Hf6CoGa2 (P-62m) by DFT-r2SCAN → ρ 12.28 g/cm^3, energy above the convex hull of competing phases 11 meV atom⁻¹, cohesive energy of the solid 5.79 eV/atom